[DFT-PBEsol] polar orthorhombic hafnia (space group Pca2_1), diffusion of Hf-site W via Hf vacancies, path: the lowest for long-range travel along one line, charge -2 (remark: a rival form or path lies close; not checked against measurements): lowest principal component of the activation elastic dipole tensor, transition state minus the orientation average of the ground state (positive if the crystal expands) = -11.5 eV, intermediate principal component of the activation elastic dipole, saddle point minus orientation-averaged ground state (positive if it expands the crystal) = 2.4 eV, ΔP_max, largest principal elastic dipole of the transition state after subtracting the orientation-averaged ground-state dipole (positive for dilatation of the crystal) = 8.7 eV
[rev-vdW-DF2 with spin-orbit coupling] bilayer GaS (parallel, AbbA BccB stacking), planes listed from the bottom, A/B/C for anions, doped via symmetric top and back gates, Fermi-Dirac smearing of 300 K, atomic coordinates frozen (remark: not checked against measurements; rough if the carriers fill a light pocket): height of the Fermi level above the top of the valence band at 3×10¹³ holes per square centimeter = 31 meV, height of the Fermi level above the top of the valence band at 1×10¹³ holes per square centimeter = 63 meV, height of the Fermi level above the top of the valence band at 0.3×10¹³ holes per square centimeter = 96 meV, EF relative to the CBM (ns = 0.3×10¹³ cm⁻²) = -33 meV, EF relative to the CBM (ns = 1×10¹³ cm⁻²) = 7 meV, EF relative to the CBM (ns = 3×10¹³ cm⁻²) = 60 meV
[ωB97M-V//ωB97X-D3(BJ)] gas-phase N2⁺ formation via e⁻ + AuCl(N2) → AuCl + N2⁺ + 2e⁻ (remark: not checked against measurements): 0 K thermochemical limit for the reaction = 17.05 eV
[PBEsol in Quantum ESPRESSO on r2SCAN+rVV10 geometries] a free-standing (100) film of 5 cation layers cut from non-polar orthorhombic (Pbcn) Hf0.5Zr0.5O2, indexed on a 4.9 × 5.7 × 5.2 Å cell, Hf and Zr in alternate planes, bare (remark: not checked against measurements): surface energy γ (mean of both faces) = 1.86 J/m2
[a collision-limit estimate on ωB97M(2)//PBE0-D3(BJ)] gas-phase reaction SiHF3 → SiF3 + H (remark: not checked against measurements): log10 of an upper bound on the high-pressure rate constant in s⁻¹ at 200 °C = -29.4, log10 of an upper bound on the high-pressure rate constant in s⁻¹ at 300 °C = -21.3, log10 of an upper bound on the high-pressure rate constant in s⁻¹ at 400 °C = -15.6
[r2SCAN+rVV10] SiMe3(OH) adsorbed on amorphous SiO2 with 4.1 OH per nm², non-dissociative adsorption, θ = 0.69 nm⁻² (remark: one small patch, and a learned potential made the glass; the surface is metastable, as it has a lower form): net Bader charge of the adsorbate = 0.04 e, change in vacuum level on adsorption = -0.11 eV
[CCSD(T)//ωB97X-D3(BJ)] the gas-phase dissociative ionization e⁻ + YCl3(CO) → YCl3 + CO⁺ + 2 e⁻ (remark: not checked against measurements): 0 K thermochemical limit for the reaction = 14.61 eV
[RPBE on rescaled rev-vdW-DF2 geometries] subsurface interstitial O under the Ni/Si-terminated NiSi(111) surface, axes b < a < c, the most weakly bound atom of an adsorbed layer of 10.4 O atoms/nm² (8 per cell), with the others left on the surface, most stable site 2.15 to 4.3 Å deep (remark: the same calculation in rev-vdW-DF2 missed its lab check on pure metals; the layer reconstructs the surface, and other reconstructions may be lower): ΔE vs. O(ads) = 2.40 eV
[r2SCAN with semicore states] amorphous In-Ga-Zn-O (In:Ga:Zn = 1:1:4), O atom (bonded to 1 Ga and 3 Zn at 1.86 to 2.08 Å), defect-free quenched configuration #4 (remark: such values missed their lab check; a learned potential made the glass): ¹⁷O NMR quadrupolar coupling parameter C_Q = -2.88 MHz
[BEEF-vdW on rescaled rev-vdW-DF2 geometries] inward diffusion of S at the Al-terminated RuAl(100) surface, 1.4 S atoms/nm², from its most stable site on the surface to that up to 2.15 Å deep (remark: not checked against measurements; the saddle leads to a state with a displaced host atom): overall electronic energy barrier (w/o ZPVE) = 4.91 eV
[PBE0-D3(BJ)//ωB97X-D3(BJ)] gaseous GaMe(NMe2)2, name: bis(dimethylamido)(methyl)gallium (remark: not checked against measurements; the ion is at best metastable): electron affinity (adiabatic) = -0.05 eV, vertical detachment energy of the anion = 0.78 eV
[r2SCAN+rVV10] amorphous organosilicate dielectric (SiCOH) containing one -CH3 group per silicon atom (simulated as Si22C22O33H66), reaction Si-CH3 + H2 → Si-H + CH4 of one molecule with one Si-CH3 bond, for one representative 1.85 Å Si–C bond, attacked Si coordinated by 3 O and 1 C, leaving C by 3 H and 1 Si, at 110°, 111° and 112° to the breaking bond (remark: not checked against measurements; the glass is a bond-switching model): ΔE(free molecule + empty glass → pre-reaction complex) = 0.02 eV
[r2SCAN + Boltzmann transport with a constant mean free path] tetragonal Ru2CsAs2 (space group I4/mmm), at the r2SCAN equilibrium geometry (remark: this method missed its lab check; so anisotropic that a polycrystal's value can lie far from the mean): ordinary RH (B ∥ a, B → 0, 295 K) = 3.96 ×10⁻¹⁰ m³/C, ordinary Hall coefficient R0 in the low-field limit (T = 295 K, H ∥ c, negative for electrons) = 4.93 ×10⁻¹⁰ m³/C, orientationally averaged weak-field ordinary Hall coefficient at 295 K = 4.29 ×10⁻¹⁰ m³/C
[DD-PBE0 on HSE06 geometries] monoclinic IGZO (space group P2/m), Co incorporated on the Ga sublattice (Co_Ga), Ga/Zn order: rows, defect charge: +1, electron spin S: 3/2, approx. point group: Cs (remark: the ground state is unsure): sum of Co atomic spin populations = 2.52 electrons, sum of Ga atomic spin populations = 0.01 electrons, sum of In atomic spin populations = 0.00 electrons, sum of O atomic spin populations = 0.44 electrons, sum of Zn atomic spin populations = 0.03 electrons
[HSE06 on r2SCAN geometries] an extra Cu atom in amorphous SiO2 with one OH group to six Si, charge 0, mean over cells (remark: not checked against measurements; the glass is a bond-switching model; a lower path may be missing): migration energy barrier to a distance of 10 Å, referenced to the lowest site = 1.64 eV
[r2SCAN on r2SCAN+rVV10 geometries] adsorbate-free CoSi2(111) cut to expose an intact Si-Co-Si sandwich layer, O atom (in OH; bonded to H, and to Si of the surface) of reacted acetic acid (split into C2H3O (on Co and Si) and OH (on Si)), adsorbed at an areal density of 0.91/nm² (remark: other products may be lower): Q_Bader of O (ground state) = -1.43 e, net Bader charge of the core-ionized oxygen atom, core-hole charge included = -0.90 e, Bader electron gain ΔN of the adsorbate in response to core ionization (overestimates the transferred charge) = 0.39
[ωB97M-V//ωB97X-D3(BJ)] the reactant complex of the gas-phase reaction MoH2Cp2 + Si(OH)(NH2)3 → MoH2(OSi(NH2)3)Cp + CpH, singlet; second reactant: a molecular model of a silanol on nitride; surface modeled: silicon nitride (remark: not checked against measurements): H(298 K) − ΣH(free reactants, 298 K) = -36.9 kJ mol⁻¹
[r2SCAN+rVV10] one Sb atom on a substrate-free GaS single layer with an isolated S vacancy in the uppermost S plane, adsorption from the upper side, relaxed (remark: this method missed its lab check): vertical displacement from the sheet midplane, upward positive = 2.94 Å
[r2SCAN+rVV10] Cl-covered Si(001)-2×1, reaction Ge2H6(g) + Cl* → GeH3* + GeH3Cl(g) (exchange with a surface group; the two bonds swap partners) at a surface Ge atom next to Si, surface cell area 2.36 nm²: zero-point energy correction to the activation energy from the adsorbed state = -0.03 eV, zero-point vibrational contribution to the energy of the activated complex, relative to the separated reactants = -0.01 eV, ZPE contribution to the adsorption energy of the precursor state before reaction = 0.01 eV, change in zero-point energy from the separated reactants to the separated products = 0.02 eV
[rev-vdW-DF2] a 6-atom W cluster on β-Si3N4(10-10) with 4.5 NH2 and 4.5 NH per nm², lowest form found, unreacted with the surface (remark: the same calculation in r2SCAN+rVV10 missed its lab check; rests on an intact structure that is metastable against reacting with the surface): formation energy per atom with respect to bulk metal = 2.99 eV, E_bind per atom, free-atom reference (positive = stable) = 5.74 eV, dissociation energy into adsorbed 4-atom and 2-atom clusters = 6.73 eV, dissociation energy into adsorbed 3-atom and 3-atom clusters = 7.05 eV
[rev-vdW-DF2//r2SCAN+rVV10] Re(0001) with its terrace covered by 1.0 F per nm², etch step *ReF + *F → ReF2(g) (the Re is an adatom, and takes F from the terrace), surface unit cell of 1.05 nm² (remark: not checked against measurements; the open-shell product is less sure): E_rxn to the isolated products = 5.77 eV, desorption energy (E_des) of the gas-phase product = 5.90 eV
[ωB97X-D3(BJ)] the gas-phase insertion IrF6 + SiCl2 → Ir(SiCl2F)F5 (remark: a species has a lower, rearranged form): r_Ir–F (broken bond, product geometry) = 3.19 Å, Mayer bond index for the cleaved Ir-F bond in the product = 0.02, Ir–Si internuclear separation for the product's new bond = 2.46 Å, Mayer bond order (MBO) of the newly formed Ir–Si bond in the product = 0.75, Si–F internuclear separation for the product's new bond = 1.58 Å, Mayer bond order (MBO) of the newly formed Si–F bond in the product = 1.20
[DFT-PBEsol] B-substituted wurtzite Al0.67Sc0.33N (4.17% cation-site substitution), zero stress, one Al30Sc16B2N48 special quasirandom structure (SQS), single-domain (remark: not checked against measurements): elastic stiffness constant C11 = 284 GPa, elastic stiffness constant C12 = 146 GPa, elastic stiffness constant C13 = 132 GPa, elastic stiffness constant C33 = 183 GPa, elastic stiffness constant C44 = 99 GPa
[DFT (LDA)] monoclinic (P21/c) HfO2 with Gd on 12.5% and Si on 6.25% of cation sites and compensating vacancies on 3.12% of O sites, fully relaxed Hf26Gd4Si2O62 supercell, one special quasi-random structure: mean static dielectric constant at fixed strain = 16.7, lowest eigenvalue of the clamped static dielectric tensor = 14.4, intermediate principal value of the clamped static dielectric tensor = 17.4, maximum principal value of the clamped static dielectric tensor (constant strain) = 18.4